First-principles data

r2SCAN run on Y2Mn3CoGa4 (P-4m2) (remark: not the ground state) finished: calculated band gap Eg = 0.00 eV
PBEsol+U+SOC run on rhombohedral CaSnCl6 (R-3) finished: calculated band gap Eg = 2.84 eV
LDA run on rhombohedral FeI3 (R-3) finished: calculated band gap Eg = 0.00 eV
DSH run on FrRb2TaTe4 (I-42m) finished: calculated band gap Eg = 2.79 eV
r²SCAN+D4 run on trigonal In3AlP3As (P3m1), under biaxial strain of -1.5% in the (0001) plane finished: calculated band gap Eg = 1.08 eV
PBEsol+DMFT run on tetragonal Co2CuIn2 (I4/mmm), uniaxial strain ε = -2.4% along [100] finished: calculated band gap Eg = 0.00 eV
HSE06 run on AgInSn5 (P4/mmm) finished: calculated band gap Eg = 0.00 eV
HSE06+D3 run on orthorhombic CIF3 (Cmc2_1), under biaxial strain of -1.5% in the (010) plane finished: calculated band gap Eg = 4.65 eV